First-principles data

We ran r2SCAN+rVV10 on a surface Ge atom (bonded to 3 Ge, and to Cl of the adsorbate; 0.6 Å below the adsorbate-free surface's top heavy atom; one of 4 alike) beside intact adsorbed MoOCl4 on bare Ge(100), with buckled dimers (p(2×2)) (coverage 0.78 per nm²) (remark: at best metastable, as a reacted form is lower) and found that its length of the shortest germanium–germanium bond is 2.46 angstrom, its largest bonded Ge–Ge distance is 2.58 angstrom and its surface–adsorbate Ge–Cl bond length is 2.42 angstrom.
We ran DFT (r2SCAN) on Cl bound to the Nb vacancy in diniobium nitride (Nb2N) (space group P-31m) (Cl next to 5 Nb and 4 N) (remark: not checked against measurements; the lowest interstitial has a host atom off its site, which may take a high barrier to reach; in the undisturbed crystal it would dissolve less, bind to vacancies more strongly and perhaps move faster) and found that its interstitial Cl–vacancy binding energy without zero-point correction (positive = attractive) is 3.79 eV and its E_bind(Cl_i–vacancy) incl. ZPE (attraction positive) is 3.81 eV.
When platinum diffusion by exchange with a vacancy in titanium monosilicide (TiSi) (space group Pnma) (on Ti's site, paired with a vacancy of Ti, axes b < c < a) is calculated with optB86b-vdW on r2SCAN geometries (remark: the same calculation in r2SCAN missed its lab check), the Ea for diffusion at constant cv is 2.68 eV.
When the V2O5 cluster model VO(OH)2-OVO(OH)2 in the intermediate state of its V–O bond-breaking reaction with F⁻ in water (3 further explicit waters, etchant at 1 mol/L, a path on which the metal first binds the new group; at this point: with the bond whole and a new group other than water on the metal) is calculated with ωB97M-V/SMD//B3LYP-D4, the Wiberg bond order between the central V and the leaving O is 0.76, the intrinsic atomic orbital partial charge on the central vanadium atom is 1.47 e, the IAO partial charge of the leaving oxygen atom is -0.79 e and the WBI of the newly formed V–F bond is 0.59.
When a C atom (in CF; bonded to F, and to O and Hf of the surface) of reacted CF2 (split into CF (on Hf and O) and F (on Hf)) on clean m-HfO2(-111) (coverage 0.76 per nm²) is calculated with r2SCAN ΔSCF on r2SCAN+rVV10 geometries (remark: its lab check passed, but had no case like this; other products may be lower; less sure, as electrons probably drifted into a level that the hole pulls down), the C 1s BE (vs. E_vac of the adsorbate-free surface, one-point calibration to experiment) is 293.60 eV.
We ran hybrid DFT (HSE06) on zirconium-site niobium in monoclinic zirconium dioxide (space group P21/c) (charge -1, spin 1, about C1 symmetry, nucleus: O with 3 Zr at 2.14 to 2.22 Å and 1 Nb at 2.27 Å, 2.27 Å from the atom with the most spin) and found that its local p-channel spin population (PAW-sphere projection) is 0.004 electrons.
We ran hybrid DFT (HSE06) on a missing nitrogen atom with 2 added fluorine atoms near the Al0.25Ga0.75N(0001)/Al2O3 interface (1.5 Å into the Al0.25Ga0.75N from interface 1, the Ga face, (0001), of Al0.25Ga0.75N against Al2O3) (remark: one site in one model; the defect moves or rebonds away from this site; includes a wider rearrangement of the stack; not checked against measurements) and found that its E_pass (vs. F2 molecules, EF at Al0.25Ga0.75N midgap, exothermic if negative) is -6.78 eV and its passivation reaction energy (negative if exothermic) from 2 HF, releasing H2 (Fermi level at mid-gap of Al0.25Ga0.75N) is -0.97 eV.
When Br migration by the interstitial mechanism in Ta2N (space group P-31m) is calculated with RPBE on rescaled r2SCAN geometries (remark: not checked against measurements; the lowest interstitial has a host atom off its site, which may take a high barrier to reach; in the undisturbed crystal it would dissolve less, bind to vacancies more strongly and perhaps move faster; the small cell strains the interstitial, raising its energy; the small cell strains the saddle, raising its energy; reaching this path from the most stable site may cost more), the migration energy Em within the (001) plane excluding ZPE is 0.58 eV and the energy barrier to diffusion parallel to the (001) plane with zero-point vibrational energy from r2SCAN is 0.57 eV.